[AM05] CdScAlS2Te2 (C2): electron effective mass m* = 0.86 m_0
[PBEsol] Hf2Ti2IrCu (P4/mmm): E_form = -0.4 eV/atom